Computed values

Q: What does r²SCAN + SOC give for InBiSe₂ [#12] (remark: The undoped crystal's own electrons and holes change the coefficient by 10 μV/K or more up to 10²⁰ per cm³ at 300 K, up to 10²⁰ at 600 K and up to 10²⁰ at 900 K, and the second set's often at heavier doping and lower temperature too. Those values hang on the overlap, and on giving electrons and holes the same relaxation time. r2SCAN can close a real gap. HSE06 gives these bands no gap)?
A: The undoped electrical conductivity over relaxation time at room temperature is 21 ×10¹⁸ per Ω m s, the undoped electrical conductivity over relaxation time at 600 K is 22 ×10¹⁸ per Ω m s and the undoped electrical conductivity over relaxation time at 900 K is 24 ×10¹⁸ per Ω m s.